First-principles data

formula & case & method & remark & isotropic hyperfine interaction with the indium-115 nucleus [MHz] & principal hyperfine parameter Aii of ¹¹⁵In (smallest in magnitude) [MHz] & second-strongest principal hyperfine coupling to the indium-115 nucleus [MHz] & ¹¹⁵In hyperfine interaction along the principal axis of strongest coupling [MHz] \\
\hline
InGaZnO4 (amorphous, quench rate = 270 K/ps) & In atom (neighbours O at 2.09, 2.10, 2.15, 2.18 and 2.27 Å; nearest metal Ga at 3.15 Å; 2.42 Å from the defect) at an O vacancy (charge +1; the missing O was bonded to 2 In and 2 Zn; nearest metals Zn at 1.8 Å, In at 2.0 Å, Zn at 2.1 Å, In at 2.4 Å and Ga at 3.4 Å) & HSE06 on r²SCAN geometries & not checked against measurements; a learned potential made the glass; it may ionize in a larger cell; this method's Ga and In couplings were 30 to 70% too small in two measured radicals; the isotropic part lacks core polarization; this form is never the stable one in HSE06 & 238 & 233 & 234 & 247 \\